DFT results

HSE06 gives interstitial Co in Pb2ZrTiO6 [R3m] (remark: further charges may be stable) a ZPL energy for hole capture by the +1 charge state of 2.47 eV, a relaxation energy E_rel (hole capture, initial charge +1) of 1.40 eV, an average phonon energy ⟨ħω⟩ for hole trapping at a defect of charge +1 of 52 meV, a classical barrier ΔEb for non-radiative hole capture in the +1 charge state of 0.20 eV, a photoluminescence peak energy for radiative recombination of a valence-band hole with the defect in charge state +1 of 1.07 eV and a PL band width W(300 K) for hole capture by the +1 state of 0.73 eV.
r2SCAN with HSE06 band edges predicts that boron-site silicon in Mg3(BO3)F3 [P63/m, no. 176] has a ZPL energy for hole capture by the 0 charge state of 4.07 eV, a relaxation energy E_rel (hole capture, initial charge 0) of 2.01 eV, an average phonon energy ⟨ħω⟩ for hole trapping at a defect of charge 0 of 78 meV, a lower bound on the HR factor for hole capture at charge 0 of 25.6, a classical barrier ΔEb for non-radiative hole capture in the 0 charge state of 0.53 eV and a photoluminescence peak energy for radiative recombination of a valence-band hole with the defect in charge state 0 of 2.06 eV.
HSE06 gives ordered Ga1.5Al0.5O3 (01-12) [R-3, no. 148] (top layer 2 O, then 2 Ga, from the bulk band edges) an E_vac − E_CBM of 3.86 eV.
HSE06 gives a gallium-on-antimony antisite adjacent to hydrogen in an interstitial position in zinc-blende gallium(III) antimonide [F-43m, no. 216] a binding energy of the complex (energy cost of separating the pair) for Ga(Sb) (q = -2) + H(i) (q = +1) → (Ga(Sb)-H(i)) (q = -1) of 1.41 eV.
r2SCAN+rVV10 with HSE06 band edges gives a tellurium-site vacancy in CsLiHgTe2 [I-4m2, no. 119] (optimal growth conditions for forming the defect) a defect formation energy with EF halfway between the VBM and CBM of 0.99 eV.
r2SCAN gives the (010) surface of EuSn [Cmcm] (ending in Eu over Sn) a direction-averaged surface stress (tensile positive) of 0.3 N/m.
r2SCAN gives Rh3IrGe4 (011) [Pm, no. 6] (top layer 2 Ge, then 2 Rh) a workfunction of 4.63 eV.
r2SCAN with HSE06 band edges gives V on Sn's site in Cu6Zn3Sn3Se4S8 [Cm] (site 2a at 0.67 0 0.84, in the growth that favours it most) a formation energy (charge +1, Fermi level at VBM) of 0.98 eV, a formation energy (charge 0, Fermi level at VBM) of 1.12 eV and a formation energy (charge -1, Fermi level at VBM) of 1.89 eV.